Calculated properties

GGA-PBEsol gives Y4PdGa12 [Im-3m, cubic] (after r2SCAN structural relaxation) a mean Fermi velocity of 6.58 ×10⁵ m/s.
a collision-limit estimate on ωB97M(2)//PBE0-D3(BJ) predicts that the gas-phase reaction [GeI2]2 → 2 GeI2 (remark: not checked against measurements) has a log10 of an upper bound on the high-pressure rate constant in s⁻¹ (200 °C) of 8.9, a log10 of an upper bound on the high-pressure rate constant in s⁻¹ (300 °C) of 10.7 and a log10 of an upper bound on the high-pressure rate constant in s⁻¹ (400 °C) of 11.9.
binary-encounter-Bethe (BEB) theory on Hartree-Fock orbitals with an ωB97M-V threshold predicts that gaseous SnHMe3 (name: hydridotrimethyltin) (remark: not checked against measurements) has a total electron-impact ionization cross section at 10 eV of 0.0368 Å², a total electron-impact ionization cross section at 12 eV of 0.770 Å², a total electron-impact ionization cross section at 15 eV of 2.10 Å², a total electron-impact ionization cross section at 20 eV of 5.50 Å², a total electron-impact ionization cross section at 30 eV of 9.95 Å² and a total electron-impact ionization cross section at 50 eV of 13.2 Å².
r²SCAN + Boltzmann transport with a constant mean free path gives Hf2Co [Fd-3m] (r2SCAN structure) (remark: this method missed its lab check; the bands' parts of the mean Hall coefficient nearly cancel, so unequal scattering could change even its sign) an apparent carrier density from the size of the mean Hall coefficient at 295 K of 3.54 ×10²² cm⁻³ and a Hall mobility at 295 K per nm of mean free path of 0.688 cm²/(V s).
r2SCAN meta-GGA predicts that titanium disilicide [Fddd, orthorhombic] (C54, b < a < c, uniaxial strain ⊥ (001), transverse lattice vectors fixed) (remark: past the first instability in r2SCAN) has a lowest phonon frequency (over a small supercell's wavevectors without the translations, negative if imaginary, at 12% tensile strain) of -1.36 THz and a lowest phonon frequency (over a small supercell's wavevectors without the translations, negative if imaginary, at 18% tensile strain) of -4.50 THz.
LC-ωPBE-D3(BJ)/SMD//B3LYP-D4 predicts that the aqueous cleavage of the Si-Si bond of Si(SiH3)(PH2)(OH)-SiH3 (a cluster model of silicon with phosphorus) by F⁻ (1 M etchant, 3 more waters treated explicitly, associative channel) (remark: this method missed its lab check) has a Gibbs energy of the product complex relative to the separated reactants (25 °C) of -43.6 kJ/mol.
PBEsol ΔSCF on r²SCAN+rVV10 geometries predicts that a C atom (in C7H5CoO2; bonded to O and Co, and to O of the surface) of reacted CoCp(CO)2 (inserted into a surface Si-O bond) on dehydrated amorphous SiO2 with strained, exposed Si sites and 1.4 free OH/nm² (coverage = 0.69/nm2) (remark: not checked against measurements; one small patch, and a learned potential made the glass; the surface is metastable, as it has a lower form; other products may be lower) has a core-level C 1s binding-energy shift (relative to C bonded to O and Co in gaseous CoCp(CO)2) of 0.71 eV.
DFT-LDA predicts that wz-Al0.75Sc0.25N with a cation-site Gd concentration of 4.17% (no applied stress, one quasirandom Al34Sc12Gd2N48 supercell, lowest-energy route found for polarity inversion of 48 f.u., path unconstrained) (remark: not checked against measurements) has a switching barrier of 71.0 meV per formula unit.